{"formula": "trigonal Mg3Hg3Se4Te2", "sg": "P3m1, no. 156", "xc": "PET-OMAD-S+D3(BJ) (machine-learned potential)", "V/N [Å³ per atom]": 28}